Computed values

[r2SCAN with HSE06 band edges] CaTi2O5 in Pbam, N on O's site, site 4h at 0.16 0.07 0.5 (remark: further charges may be stable): zero phonon line (electron capture at charge 0) = 2.48 eV, relaxation energy (electron capture at charge 0) = 1.06 eV, mean phonon energy (electron capture at charge 0) = 66 meV, lower bound on the Huang Rhys factor (electron capture at charge 0) = 16.1, classical barrier to nonradiative capture (electron capture at charge 0) = 0.48 eV, emission peak if radiative (electron capture at charge 0) = 1.43 eV
[DFT-r2SCAN] orthorhombic Al3FeSi2 (010) surface in Pbcn, Si-terminated, with Al beneath: tensile surface stress averaged over directions = 2.7 N/m
[DFT-r2SCAN] monoclinic AgLa2Si2 (001) surface in C2/m, Ag-terminated, with La beneath: work function = 3.25 eV
[DFT-r2SCAN] tysonite F3La (10-11) surface in P-3c1, F-terminated, with a half layer of F, a half layer of F and La beneath: filled surface states above valence top = 0.34 eV, tensile surface stress averaged over directions = 0.7 N/m
[DFT-r2SCAN] monoclinic Ag2F6La (001) surface in C2/m, Ag-terminated, with F beneath: moment within spheres of topmost atoms (Ag) = 0.23 μB
[DFT-r2SCAN] hexagonal PSb3Zr5 (0001) surface in P63/mcm, terminated by a half layer of Zr2P, with Zr3Sb3 beneath: outer atoms move out from slab middle (Zr) = -0.25 Å, outer atoms move out from slab middle (P) = -0.07 Å
[DFT-HSE06] tetragonal LaOSbZn in P4/nmm, N_O center: transition level above valence band (0/-1) = 0.01 eV, transition level below conduction band (0/-1) = 0.57 eV
[r2SCAN+U] CaFe5O7 in Cmcm, (110) surface, ending in half a plane of O over half a plane of Fe, half a plane of O and 2 O: moment within spheres of topmost atoms (Fe) = 3.21 μB